K2NpIr3O12 in R-3m, Mössbauer hyperfine parameters of 237Np | r2SCAN | Np isomer shift δ (vs. NpAl2) -59 mm/s
Tl2NpF6 in Cmcm, 237Np Mössbauer spectrum | r2SCAN | Np isomer shift δ (vs. NpAl2) -6 mm/s
LiCa2NpO6 in R3, Mössbauer hyperfine parameters of 237Np | r2SCAN | Np isomer shift δ (vs. NpAl2) -85 mm/s | electric quadrupole interaction parameter eQV_zz for neptunium 26.53 mm/s | Vzz(Np) 13.6 ×10²¹ V/m² | electric field gradient asymmetry η at the neptunium nucleus 0.00
KNpF4 in Cmmm, Mössbauer hyperfine parameters of 237Np | r2SCAN | Np isomer shift δ (vs. NpAl2) 38 mm/s
Ba2SrNp3N8 in R3m, Mössbauer hyperfine parameters of 237Np | r2SCAN | Np isomer shift δ (vs. NpAl2) -45 mm/s